Compound; Case; Theory; Remark; Energy difference from the polar Pca2_1 phase, E − E(Pca2_1) [meV per formula unit]
Al,Si-codoped m-Hf0.5Zr0.5O2 (P21/c), 12.5% Al and 6.25% Si per cation site, compensating V_O on 3.12% of O sites; stress-free, Hf13Zr13Al4Si2O62 SQS supercell, one configuration; DFT-LDA; "not checked against measurements; the polar phase is strongly distorted"; -71.3
monoclinic (P21/c) ZrO2 with Ce on 12.5% of the cation sites; stress-free, one quasi-random Zr28Ce4O64 cell; DFT (PBEsol); not checked against measurements; -27.6
antipolar Pbca HfO2 doped with 50 cat.% Zr that successively fills adjacent cation planes perpendicular to the b axis of the polar phase; fully relaxed Hf16Zr16O64 supercell; DFT-LDA; not checked against measurements; -15.7
In/Ta co-doped tetragonal ZrO2 (P42/nmc) with 3.12% In and 3.12% Ta on the cation sites; stress-free, Zr30InTaO64 SQS supercell, one configuration; DFT-LDA; the same calculation in r2SCAN+rVV10 missed its lab check; 15.2
Er-doped tetragonal (P42/nmc) ZrO2 with Er on 18.8% of cation sites and compensating vacancies on 4.69% of O sites; stress-free, Zr26Er6O61 SQS supercell, one configuration; r2SCAN meta-GGA; "the same calculation in r2SCAN+rVV10 missed its lab check; the polar phase is strongly distorted; a more distorted form of the stress-free polar phase is lower; the tetragonal cell has distorted in this method; nearer to cubic than to tetragonal"; -64.7
monoclinic (P21/c) ZrO2 with Ga on 12.5% of the cation sites and compensating vacancies on 3.12% of the O sites; stress-free, one quasi-random Zr28Ga4O62 cell; r2SCAN meta-GGA; "not checked against measurements; the polar phase is strongly distorted"; -16.5
ZrO2 with the monoclinic P21/c structure and 3.12% cationic substitution by Sn; stress-free, Zr31SnO64 SQS supercell, one configuration; r2SCAN meta-GGA; not checked against measurements; -48.0
m-HfO2 (space group P21/c) with uncompensated oxygen vacancies at 6.25% of oxygen sites; fully relaxed Hf32O60 supercell; DFT (PBEsol); not checked against measurements; -47.5
Ti-doped orthorhombic Pbcn Hf0.5Zr0.5O2 with 6.25% of cation sites doped; stress-free, Hf15Zr15Ti2O64 SQS supercell, one configuration; r2SCAN+rVV10; not checked against measurements; 64.0
P21/c HfO2 with N substituting on 3.12% of anion sites, charge-balanced by O vacancies at 1.56% site concentration; fully relaxed Hf32O61N2 supercell; r2SCAN meta-GGA; not checked against measurements; -69.9
non-polar orthorhombic (Pbcn) HfO2 with Zr on 25% of the cation sites, with the dopants filling adjacent cation planes in turn, normal to the polar phase's a axis; fully relaxed Hf24Zr8O64 supercell; HSE06 on r2SCAN+rVV10 geometries; not checked against measurements; 7.3
antipolar orthorhombic (Pbca) Hf0.5Zr0.5O2 with Al on 3.12% of the cation sites, Y on 3.12% of the cation sites and compensating vacancies on 1.56% of the O sites; stress-free, one quasi-random Hf15Zr15AlYO63 cell; r2SCAN+rVV10; not checked against measurements; -16.7